With transition-state theory on HSE06-D3(BJ)//r²SCAN+rVV10, we obtain for the reaction O-AlMe(OiPr)* + H2O2 → O-Al(OMe)(OiPr)* + H2O (oxidant's insertion; following O-H* + AlMe2(OiPr) → O-AlMe(OiPr)* + CH4; the grafted Al is bonded to one O and one OH of the surface) on α-cristobalite SiO2(101) surface with 4.9 single silanol groups/nm² (periodic cell with a 1.63 nm² cross section) (remark: not checked against measurements) a log10 of the number of barrier crossings per second per free site from the gas at 1 Torr and 100 °C of -8.0, a log10 of the number of barrier crossings per second per free site from the gas at 1 Torr and 200 °C of -5.7, a log10 of the number of barrier crossings per second per free site from the gas at 1 Torr and 300 °C of -4.2, a log10 of the number of barrier crossings per second per free site from the gas at 1 Torr and 400 °C of -3.1, a log_10 k(100 °C) for barrier crossing by the adsorbed reactant (k in s⁻¹) of -6.6 and a log_10 k(200 °C) for barrier crossing by the adsorbed reactant (k in s⁻¹) of -2.2.